{"compound": "monoclinic Bi₄BrCl₃", "space_group": "No. 8", "method": "DFT-HSE06", "theoretical band-gap energy [eV]": 1.06}
{"compound": "tetragonal CrSiO₄", "space_group": "No. 109", "method": "r2SCAN+U", "magnetization M [μB per atom]": 0.33}
{"compound": "hexagonal BaSr₃Mn₄O₁₂", "space_group": "No. 187", "method": "r2SCAN+U", "magnetization M [μB per atom]": 0.00}
{"compound": "tetragonal Mg₂CrAsSe", "space_group": "No. 129", "method": "r2SCAN+rVV10", "volumetric mass density [g/cm^3]": 4.53, "ΔE vs. competing phases [meV per atom]": 57, "cohesive energy per atom [eV per atom]": 3.48}
{"compound": "α-TiNI", "space_group": "Pmmn", "method": "DFT-HSE06", "theoretical band-gap energy [eV]": 0.43}
{"compound": "tetragonal Tl₂MgPdF₆", "space_group": "No. 139", "method": "DFT-r2SCAN", "E_form [eV per atom]": -2.33}
{"compound": "LiNbO3", "space_group": "I4/m", "measured": "LiNbO3 (hexagonal, R3c): formation enthalpy -1365.2 kJ/mol (298 K)", "method": "DFT-r2SCAN", "E_form [eV per atom]": -2.60}
{"compound": "Cd2Mn5Fe2S10", "space_group": "C2", "method": "r2SCAN+rVV10", "largest atom-resolved magnetic moment [μB]": 4.07, "μ_0M_s [T]": 0.42, "energy change from FM to the most stable non-FM ordering [meV per magnetic atom]": -303.4}
{"compound": "hexagonal Ta₅Ir₃C", "space_group": "No. 193", "method": "DFT-r2SCAN", "magnetization M [μB per atom]": 0.00}
{"compound": "trigonal MgNiSe₂", "space_group": "No. 164", "method": "DFT-r2SCAN", "volumetric mass density [g/cm^3]": 5.39, "ΔE vs. competing phases [meV per atom]": 68, "cohesive energy per atom [eV per atom]": 3.69}
{"compound": "cubic Rb₂Se", "measured": "density 3.16 g/cm³ (cubic), cohesive energy 2.78 eV per atom (heats of formation)", "method": "DFT-PBE", "volumetric mass density [g/cm^3]": 3.10, "ΔE vs. competing phases [meV per atom]": -175, "cohesive energy per atom [eV per atom]": 2.45}
{"compound": "tetragonal Li₃UO₄", "space_group": "No. 139", "method": "DFT-r2SCAN", "V/N [Å^3/atom]": 10.4}
{"compound": "red bronze KMo3O9", "space_group": "C2/m", "method": "r2SCAN+rVV10", "theoretical direct band gap [eV]": 0.76}
{"compound": "tetragonal ThSbSe", "space_group": "No. 129", "method": "DFT-r2SCAN", "V/N [Å^3/atom]": 26.9}
{"compound": "orthorhombic Rb₂CuTaSe₄", "space_group": "No. 70", "method": "DFT-r2SCAN", "E_form [eV per atom]": -1.14}
{"compound": "tetragonal Sr₂CrZn₂As₂O₂", "space_group": "No. 139", "method": "DFT-r2SCAN", "volumetric mass density [g/cm^3]": 5.68, "cohesive energy per atom [eV per atom]": 3.98}